DFT results

We ran DFT (r2SCAN) on yttrium scandium germanide (YScGe) [P-62m] and found that its average on-site plus induced spin moment μs per Y is 0.87 Bohr magnetons and its average on-site plus induced spin moment μs per Sc is 1.1 Bohr magnetons.
We ran r²SCAN+SOC on thortveitite-type cadmium diarsenate and found that its hole-band spin splitting is 0.00 meV, its linear spin-splitting coefficient for holes is 0.00 eV Å, its CB spin splitting is 0.00 meV and its CB spin-splitting coefficient α is 0.00 eV Å.
When sodium lanthanum bismuth selenide (Na2LaBiSe4) [P2/m] is calculated with r²SCAN+rVV10, the electron effective mass along the b axis is 0.18 m0, the electron effective mass along [100] is 0.45 m0 and the me* (⊥ ab) is 0.93 m0.
When the Ca-Co-Sn compound Ca2CoSn8 [P4/mmm] is calculated with DFT (r2SCAN), the cell volume per atom is 25 Å³ per atom.
We ran DFT (r2SCAN) on Ti2Ir9Zn [P4/mmm] and found that its bulk modulus B0 is 307 GPa.
When yttrium scandium antimonide (YScSb2) [P4/mmm] is calculated with r²SCAN+rVV10, the interband part of Im ε(ω) at a photon energy of 0.5 eV is 3.6, the interband part of Im ε(ω) at a photon energy of 0.75 eV is 1.7, the interband part of Im ε(ω) at a photon energy of 1 eV is 14, the interband part of Im ε(ω) at a photon energy of 1.25 eV is 17, the interband part of Im ε(ω) at a photon energy of 1.5 eV is 16 and the interband part of Im ε(ω) at a photon energy of 2 eV is 14.
When cesium actinium tantalum oxide (CsAcTa2O7) [P4/mmm] is calculated with DFT (r2SCAN), the calculated Eg^dir (with SOC) is 2.96 eV.
We ran DFT (r2SCAN) on scandium cobalt boride (Sc3CoB7) [Cmcm] and found that its ρλ along the worst axis is 36.3 ×10⁻¹⁶ Ω m².
We ran r²SCAN+rVV10 on platinum vanadium telluride (PtV5Te12) [Cm] and found that its platinum 5d occupation number per atom is 8.9, its occupied Pt 5d band centre relative to EF is -4.05 eV, its vanadium 3d occupation number per atom is 3.9, its occupied V 3d band centre relative to EF is -1.60 eV, its tellurium 5s occupation number per atom is 1.9 and its occupied Te 5s band centre relative to EF is -11.12 eV.
When the Nb-V-Mo compound Nb6VMo5 [Immm] is calculated with DFT (r2SCAN), the intraband plasma frequency is 4.96 eV, the root-mean-square Fermi velocity is 4.97 ×10⁵ m/s, the ρ0 × λ is 10.8 ×10⁻¹⁶ Ω m², the ħω_p,min is 4.60 eV, the ħω_p (max) is 5.35 eV and the product of bulk resistivity and mean free path (ρ0λ) along the optimal axis is 9.40 ×10⁻¹⁶ Ω m².
We ran DFT (r2SCAN) on ordered SrMg0.5Zn1.5Ga2 [P-4m2] and found that its closest Zn–Ga contact distance is 2.52 angstrom, its closest Mg–Ga contact distance is 2.68 angstrom and its closest Sr–Zn contact distance is 3.32 angstrom.
We ran r²SCAN+rVV10 on magnesium indium antimonide (MgInSb) [Pnma] and found that its mean Mg Bader volume is 7.8 Å3, its mean In Bader volume is 28.7 Å3 and its mean Sb Bader volume is 46.8 Å3.